DFT results

* filled skutterudite Fe<sub>4</sub>TbP<sub>12</sub>: r²SCAN spectral reflectance R(λ) at 450 nm 45 %, spectral reflectance R(λ) at 550 nm 47 %, spectral reflectance R(λ) at 633 nm 48 %, spectral reflectance R(λ) at 650 nm 48 %